{"formula": "ZnBeCdMgS₄", "sg": "No. 82", "xc": "hybrid DFT (HSE06)", "formation energy [eV per atom]": -1.06}
{"formula": "Mo₅Nb₂", "sg": "No. 12", "xc": "MACE-MPA-0 (machine-learned potential)", "shear modulus (Hill average) [GPa]": 101.0, "Young's modulus (Hill average) [GPa]": 271.3, "Poisson's ratio (Hill average)": 0.343, "longitudinal speed of sound in a polycrystal [km/s]": 6.608, "transverse speed of sound in a polycrystal [km/s]": 3.232, "elastic Debye temperature [K]": 426.1}
{"formula": "Fe₄PtCo₂", "sg": "No. 107", "xc": "EAM (force field)", "remark": "doubtful: it relaxed to a cell whose proportions differ from the given one's by over 8%", "bulk modulus [GPa]": 203}
{"formula": "Ti₂YS₄I", "sg": "No. 123", "xc": "DFT (PBEsol)", "density of states within about 0.2 eV of the Fermi level [states/eV per atom]": 0.495}
{"formula": "Fr2NiH4", "sg": "I4/mmm", "xc": "DFT (PBEsol)", "remark": "doubtful", "hole mass (harmonic mean over directions) [m_e]": 6.281}
{"formula": "PtMn₃", "sg": "No. 223", "xc": "DFT (r2SCAN)", "remark": "not the ground state", "density of states within about 0.2 eV of the Fermi level [states/eV per atom]": 1.444, "spin polarisation near the Fermi level [%]": 68.69, "largest spin moment on one atom [μB]": 2.384, "expt.": "PtMn3 (phase not stated): ordered moment = 3 μB (for Mn, triangular structure, neutron diffraction)"}
{"formula": "GaCu₄Y₅", "sg": "No. 123", "case": "-2.4% uniaxial strain along [001]", "xc": "PET-MAD-S 1.6 (machine-learned potential)", "volume [Å³ per atom]": 20.9}
{"formula": "MoFe3B4", "sg": "Cc", "xc": "DFT (r2SCAN)", "net magnetic moment [μB per atom]": 0.85}
{"formula": "Co₇Mn", "sg": "No. 225", "case": "at 3 GPa", "xc": "PBEsol+DMFT", "largest lasting moment of a d shell in the paramagnet [μB]": 2.060, "largest instantaneous moment of a d shell [μB]": 2.744}
{"formula": "Co₂Si₃", "sg": "No. 164", "xc": "DFT (r2SCAN)", "density of states within about 0.2 eV of the Fermi level [states/eV per atom]": 0.299}
{"formula": "ZrAl3-type Pd₃Mn", "case": "-3% biaxial strain in the (001) plane", "xc": "DFT (PBEsol)", "net magnetic moment [μB per atom]": 1.15}
{"formula": "ZrCu₂Cs₂Te₄", "sg": "No. 1", "xc": "DFT (PBEsol)", "formation energy [eV per atom]": -0.63}
{"formula": "AlGaFe", "sg": "No. 131", "xc": "DFT (PBEsol)", "remark": "not the ground state", "volume [Å³ per atom]": 15.0}
{"formula": "GaGeP", "sg": "No. 156", "xc": "DFT (PBEsol)", "mean electron effective mass [electron masses]": 0.16}
{"formula": "hafnium germanate", "sg": "No. 8", "xc": "LAK", "mean electron effective mass [electron masses]": 0.49}
{"formula": "PdCoLa₄N₄", "sg": "No. 65", "xc": "DFT (PBEsol)", "formation energy [eV per atom]": -1.18}